Q: What does PBEsol give for a Pd13Ni2(010) slab in P-1, No. 2 (t_film = 12.6 Å)?
A: The magnetization M is 0.42 μ_B/atom.

Task: estimate the HSE06 result for the (11-20) surface of Fe2PtNi in R-3m (3.9 Å film).
Answer: magnetization M 1.92 μ_B/atom

Q: What does HSE06 give for a RbLiRuF6(11-20) slab in P312, No. 149 (t_film = 10.6 Å)?
A: The magnetization M is 0.33 μ_B/atom.

Q: What does HSE06 give for a (110) film of RuCo2Al (about 8 Å thick, with Ga for the outermost Al)?
A: The magnetization M is 1.33 μ_B/atom.